| Formula | Case | Functional | Remark | Transition-state energy relative to the separated reactants [eV] | Activation barrier from the adsorbed state [eV] |
|---|---|---|---|---|---|
| amorphous SiO2 with 4.1 OH per nm² | reaction [C4H10O2Si]H* + Hf(NMe2)4 → [C4H10O2Si]Hf(NMe2)3* + HNMe2 (Hf(NMe2)4 = tetrakis(dimethylamido)hafnium) at a full inhibitor layer of butyltrihydroxysilane (bound by Si(nBu)(OH)3 + H* → SiC4H11O2* + H2O; 2.8 per nm²), less one molecule per cell,, 1.45 nm² cell | rev-vdW-DF2//r2SCAN+rVV10 | not checked against measurements; from a constrained structure, not a true saddle; one patch of a glass that a learned potential made; the slab has a lower form | -0.92 | 0.01 |